Simulation summary

Task: estimate the PET-MAD-S 1.6 (machine-learned potential) result for hexagonal ordered CdS0.5Se0.5 (space group P63mc).
Answer: mean atomic volume 27.0 Å³ per atom